DFT results

formula	symmetry	case	theory	remark	result
SrGe3	I4/mmm	-	r²SCAN	-	formation energy -0.29 eV per atom
YCrGeO5	Pbam	-	r2SCAN+U	-	formation energy -2.78 eV per atom
Mn2Cr3O12	P2_1/c	temperature: 300	Boltzmann equation in PET-OMat, on a structure that the potential relaxed and DFT didn't	without scattering by spins	lattice thermal conductivity along b at 300 K by the Boltzmann equation in a learned potential 1.07 W/(m K); lattice thermal conductivity along c at 300 K by the Boltzmann equation in a learned potential 0.83 W/(m K)
petedunnite (CaZnSi2O6)	C2/c	-	r²SCAN	-	formation energy -2.87 eV per atom
NaTlO	P6_3mc	-	r²SCAN	-	volume 20.0 Å³ per atom
Ti3NbN4	Pm-3m	-	r²SCAN	-	volume 9.8 Å³ per atom
NaLi2Bi	Fm-3m	-	HSE	-	calculated band gap 0.85 eV
Sr3Cu2Si3	Cmcm	-	r²SCAN	-	density 4.14 g/cm³; energy above competing phases 59 meV/atom; cohesive energy 3.79 eV/atom; states at Fermi level 0.52 per eV per atom
Nd2O2(CO3)	Cmcm	(110) slab	r2SCAN+rVV10	-	surface energy 0.81 J/m²
Hf5NiSb3	P63/mcm	(21-30) surface, no spin	r²SCAN	-	surface energy 1.31 J/m²
Pd2InAl	P4/mmm	(001) slab	r²SCAN	-	surface energy 1.23 J/m²
Sc3MgAg4	I4/mmm	non-spin-polarized	r²SCAN	-	density 6.30 g/cm³; cohesive energy 3.41 eV/atom; states at Fermi level 0.687 per eV per atom